Simulation summary

crystal; symmetry; system; method; calculated VBM–CBM gap [eV]; experimental value
Sc3Fe5Co; P-3m1; -; r2SCAN; 0.00; -
α-cristobalite SiO2; P41212, No. 92; -; HSE06; 7.52; SiO2 (amorphous): band gap = 9.3 eV (photoconductivity)
GaCuRbSb2O8; P42/m, No. 84; -; HSE06; 2.90; -
La13Cs11N2Se3S20; Pm, No. 6; -; r2SCANh; 2.10; -
SnZn16Cd7Mg8Te32; P-42m, No. 111; -; HSEsol; 1.13; -
ordered Mg0.75Cd0.25Se; P-43m, No. 215; -; DD-r2SCANH with spin-orbit coupling; 3.69; -
Sc2CoCaSbI4; R3m, No. 160; start: r²SCAN; GW (G₀W₀@r2SCAN); 1.26; -
Al2InNaSe4; I422, No. 97; -; DD-r2SCANH with spin-orbit coupling; 2.53; -
Bi2Te3-type In2Te3; -; -; HSE06; 0.00; In2Te3 (high-temperature, sphalerite, F-43m): band gap = 1.04 eV (298 K)
CaAl3C2N; P63/mmc; -; TASK; 1.68; -
O3-ScNaO2; -; -; r2SCAN+rVV10; 4.58; -
MgTlLi2SbSe4; P63mc, No. 186; -; G0W0 with spin-orbit coupling; 1.16; -